Within LAK on r2SCAN geometries, an O atom (bonded to 3 In and 1 Ga; 3.64 Å from the defect) at an O vacancy holding two H (charge +2; as one H on metal and a hydroxyl; the missing O was bonded to 2 In and 2 Ga; nearest metals Ga at 1.9 Å, In at 2.2 Å, In at 2.3 Å, Ga at 3.3 Å and Ga at 3.5 Å) in indium gallium oxide (amorphous, 2 In per 1 Ga) (remark: such values missed their lab check; a learned potential made the glass) is found to have a ¹⁷O C_Q of 1.37 MHz.
Within r²SCAN, an O atom (bonded to 2 In and 1 Ga at 1.79 to 2.14 Å) in amorphous multicomponent oxide with In, Ga and Zn cations in a mole ratio of 4:1:1 (defect-free quenched configuration #7) (remark: such values missed their lab check; a learned potential made the glass) is found to have a ¹⁷O C_Q of 5.39 MHz and an EFG tensor asymmetry of 0.34.
Within HSE06 on r2SCAN geometries, an O atom (bonded to 3 Ga and 1 Zn; 2.62 Å from the defect) (the lower in coupling of 2 such) at an O vacancy holding two H (charge 0; as two H on metals; the missing O was bonded to 2 Ga and 1 Zn; nearest metals Ga at 1.7 Å, Ga at 1.9 Å, Zn at 2.0 Å, Zn at 3.0 Å and Ga at 3.1 Å) in gallium zinc oxide (amorphous, 2 Ga per 1 Zn) (remark: such values missed their lab check; a learned potential made the glass) is found to have a ¹⁷O C_Q of -3.36 MHz.
An O atom (bonded to 2 In and 1 Ga; 3.84 Å from the defect) at an O vacancy with one H 3.1 Å away (charge -1; as H on metal; the missing O was bonded to 3 Ga; the metals nearest to the vacant site are Ga at 1.6 Å, Ga at 2.3 Å, Ga at 2.6 Å, Ga at 3.0 Å and Zn at 3.2 Å) in amorphous multicomponent oxide with In, Ga and Zn cations in a mole ratio of 1:4:1 was studied in HSE06 on r2SCAN geometries (remark: such values missed their lab check; a learned potential made the glass; it may ionize in a larger cell; metals trap two of the electrons, and in HSE06 such forms are almost never as stable as charge +1; includes a lasting rearrangement of the glass), where its ¹⁷O C_Q equals 5.80 MHz.
Within r²SCAN, an O atom (bonded to 1 Ga and 3 Zn at 1.82 to 2.13 Å) in gallium zinc oxide (amorphous, 1 Ga per 5 Zn) (defect-free quenched configuration #3) (remark: such values missed their lab check; a learned potential made the glass) is found to have a ¹⁷O C_Q of -1.72 MHz and an EFG tensor asymmetry of 0.60.
Within LAK on r2SCAN geometries, an O atom (bonded to 2 In and 1 Zn; to 3 In and 1 Zn without the defect; 3.73 Å from the defect) at interstitial H (charge +1; as a hydroxyl; nearest metals Zn at 2.5 Å, In at 2.6 Å, In at 2.6 Å, Zn at 2.7 Å and In at 2.8 Å) in indium zinc oxide (amorphous, 2 In per 1 Zn) (remark: such values missed their lab check; a learned potential made the glass) is found to have a ¹⁷O C_Q of 3.52 MHz.
Within r²SCAN, an O atom (bonded to 3 Ga at 1.84 to 1.86 Å) in indium gallium oxide (amorphous, 1 In per 5 Ga) (defect-free quenched configuration #8) (remark: such values missed their lab check; a learned potential made the glass) is found to have a ¹⁷O C_Q of 5.87 MHz and an EFG tensor asymmetry of 0.31.
An O atom (bonded to 4 Zn; 3.18 Å from the defect) at an O vacancy with one H 3.9 Å away (charge -1; as H on metal; the missing O was bonded to 1 In and 3 Zn; the metals nearest to the vacant site are Zn at 1.5 Å, Zn at 1.7 Å, Zn at 1.8 Å, Zn at 2.6 Å and Zn at 2.9 Å) in indium zinc oxide (amorphous, 1 In per 3 Zn) was studied in HSE06 on r2SCAN geometries (remark: such values missed their lab check; a learned potential made the glass; metals trap two of the electrons, and in HSE06 such forms are almost never as stable as charge +1), where its ¹⁷O C_Q equals 2.07 MHz.
An O atom (bonded to 3 In at 2.10 to 2.13 Å) in indium zinc oxide (amorphous, 1 In per 2 Zn) (defect-free quenched configuration #3) was studied in HSE06 on r2SCAN geometries (remark: such values missed their lab check; a learned potential made the glass), where its ¹⁷O C_Q equals -5.89 MHz.
An O atom (bonded to 4 In; 2.61 Å from the defect) at interstitial H (charge +1; as a hydroxyl; nearest metals In at 2.5 Å, In at 2.6 Å, In at 2.7 Å, In at 2.8 Å and In at 3.0 Å) in In2O3 with an amorphous structure was studied in HSE06 on r2SCAN geometries (remark: such values missed their lab check; a learned potential made the glass), where its ¹⁷O C_Q equals 2.63 MHz.
Within LAK on r2SCAN geometries, an O atom (bonded to 2 In and 1 Ga; 3.03 Å from the defect) at interstitial H (charge -1; as H on metal; nearest metals Ga at 1.6 Å, In at 2.5 Å, Ga at 2.7 Å, Ga at 2.8 Å and In at 3.5 Å) in indium gallium oxide (amorphous, 1 In per 2 Ga) (remark: such values missed their lab check; a learned potential made the glass; usually not the lowest form at this charge; includes a lasting rearrangement of the glass) is found to have a ¹⁷O C_Q of 3.75 MHz.
An O atom (bonded to 1 In and 2 Ga; 2.76 Å from the defect) at interstitial H (charge +1; as a hydroxyl; nearest metals Ga at 2.5 Å, In at 2.6 Å, Ga at 2.6 Å, In at 2.7 Å and In at 2.8 Å) in amorphous multicomponent oxide with In, Ga and Zn cations in a mole ratio of 3:2:1 was studied in r²SCAN (remark: such values missed their lab check; a learned potential made the glass), where its ¹⁷O C_Q equals 3.88 MHz and its EFG tensor asymmetry equals 0.83.
An O atom (bonded to 2 Ga and 1 Zn; 2.82 Å from the defect) at an O vacancy holding two H (charge +2; as one H on metal and a hydroxyl; the missing O was bonded to 1 Ga and 2 Zn; nearest metals Ga at 1.7 Å, Zn at 2.1 Å, Zn at 2.1 Å, Zn at 2.9 Å and Zn at 3.8 Å) in gallium zinc oxide (amorphous, 1 Ga per 1 Zn) was studied in HSE06 on r2SCAN geometries (remark: such values missed their lab check; a learned potential made the glass), where its ¹⁷O C_Q equals 5.40 MHz.
An O atom (bonded to 1 In and 3 Zn; 2.55 Å from the defect) at interstitial H (charge -1; as a hydroxyl; nearest metals Zn at 2.1 Å, Zn at 2.3 Å, Zn at 2.4 Å, In at 2.5 Å and In at 2.7 Å) in amorphous multicomponent oxide with In, Ga and Zn cations in a mole ratio of 2:1:3 was studied in LAK on r2SCAN geometries (remark: such values missed their lab check; a learned potential made the glass; the structure isn't a minimum in HSE06; metals trap two of the electrons, and in HSE06 such forms are almost never as stable as charge +1; includes a lasting rearrangement of the glass; the sign means little, as η is near 1), where its ¹⁷O C_Q equals -3.26 MHz.
Within HSE06 on r2SCAN geometries, an O atom (bonded to 1 Ga and 2 Zn; 2.81 Å from the defect) at an O vacancy with one H 2.5 Å away (charge -1; as H on metal; the missing O was bonded to 2 Ga and 1 Zn; the metals nearest to the vacant site are Ga at 1.4 Å, Zn at 1.6 Å, Ga at 2.9 Å, Ga at 3.4 Å and Zn at 3.4 Å) in amorphous multicomponent oxide with In, Ga and Zn cations in a mole ratio of 2:3:1 (remark: such values missed their lab check; a learned potential made the glass; metals trap two of the electrons, and in HSE06 such forms are almost never as stable as charge +1) is found to have a ¹⁷O C_Q of 5.49 MHz.
Within HSE06 on r2SCAN geometries, an O atom (bonded to 2 Ga and 1 Zn; 2.59 Å from the defect) at interstitial H (charge -1; as H on metal; nearest metals Zn at 1.7 Å, Ga at 1.7 Å, Ga at 2.6 Å, Ga at 2.6 Å and Ga at 3.3 Å) in gallium zinc oxide (amorphous, 5 Ga per 1 Zn) (remark: such values missed their lab check; a learned potential made the glass; usually not the lowest form at this charge) is found to have a ¹⁷O C_Q of 5.66 MHz.